Calculated properties

We ran LDA on ZrAlB<sub>4</sub> (No. 47) and found that its formation energy from the elements is -0.50 eV atom⁻¹. When HgAsNI<sub>2</sub> (No. 38) is calculated with rev-vdW-DF2, the formation energy from the elements is 0.18 eV atom⁻¹. When B<sub>3</sub>NP<sub>2</sub> (No. 44) is calculated with LDA (remark: doubtful: it includes the strain energy of another functional's geometry), the formation energy from the elements is -0.58 eV atom⁻¹. We ran PBEsol on Nb<sub>3</sub>AsP<sub>2</sub> (No. 8) (Cm site ordering, fraction of unlike pairs = 50%) and found that its formation energy from the elements is -0.99 eV atom⁻¹. We ran LAK on BaNi<sub>2</sub>GeAs (No. 12) (C2/m site ordering, fraction of unlike pairs = 44%) (remark: doubtful: it includes the strain energy of another functional's geometry) and found that its formation energy from the elements is -0.47 eV atom⁻¹. When ZrSi5C3Ge3 (P3m1) is calculated with r2SCAN (remark: doubtful: it includes the strain energy of another functional's geometry), the formation energy from the elements is 0.18 eV atom⁻¹. We ran MACE-MPA-0 (machine-learned potential) on C36 TiCo2 (P63/mmc) and found that its formation energy from the elements is -0.31 eV atom⁻¹. When PtPdFe<sub>2</sub> (No. 47) is calculated with PET-OMat-S (machine-learned potential), the formation energy from the elements is -0.16 eV atom⁻¹. We ran PBEsol on Sn<sub>2</sub>PbSi (No. 160) and found that its formation energy from the elements is 0.24 eV atom⁻¹. We ran SevenNet-l3i5 (machine-learned potential) on Cu<sub>2</sub>AuCl<sub>3</sub> (No. 164) and found that its formation energy from the elements is -0.16 eV atom⁻¹. When CsRbPb<sub>2</sub>Br<sub>6</sub> (No. 123) is calculated with PBE+D3(BJ) (remark: doubtful: it includes the strain energy of another functional's geometry), the formation energy from the elements is -1.56 eV atom⁻¹. We ran PET-OMat-S (machine-learned potential) on Cd<sub>2</sub>STe (No. 12) and found that its formation energy from the elements is -0.37 eV atom⁻¹.